compound & space group & case & theory & off-centre shift of gallium relative to the lattice site [Å] \\
\hline
zinc-blende GeSi & F-43m & Ga on Si's site, ordered model, charge -1 & DFT-r2SCAN & 0.00 \\